DFT results

With PBE+D3(BJ), we obtain for W4SSe7 (P3m1) (+2.4% biaxial strain in the (0001) plane) a hole mass (harmonic mean over directions) of 0.815 m_e, an energy relative to the unstrained cell of 15.89 meV/atom and a mean in-plane stress, positive in tension of 5.291 GPa.

With LAK, we obtain for SnGeSi₂O₈ (Immm) (-2% uniaxial strain along [100]) a hole mass (harmonic mean over directions) of 1.386 m_e, an energy relative to the unstrained cell of 5.941 meV/atom and a uniaxial stress, positive in tension of -9.883 GPa.

With PBE, we obtain for cubic strontium tin oxide (remark: doubtful) a hole mass (harmonic mean over directions) of 1.040 m_e.

With r2SCAN, we obtain for potassium zinc phosphide (K₄ZnP₂) (C222₁) (+1.5% biaxial strain in the (001) plane) (remark: doubtful) a hole mass (harmonic mean over directions) of 1.512 m_e.